{"compound": "HgBeSi2N4(1 0 2) surface", "space_group": "I-4, #82", "method": "DFT-r2SCAN", "E_surf [J/m²]": 1.7}
{"compound": "CaPdSn2(1 3 0) surface", "space_group": "Cmcm, #63", "method": "DFT-r2SCAN", "E_surf [J/m²]": 0.7}
{"compound": "Li6Si", "space_group": "R-3m", "system": "(01-15) surface", "method": "DFT-r2SCAN", "E_surf [J/m²]": 0.6}
{"compound": "V4GaAlN2(10-11) surface", "space_group": "P-6m2, #187", "method": "DFT-r2SCAN", "E_surf [J/m²]": 1.9}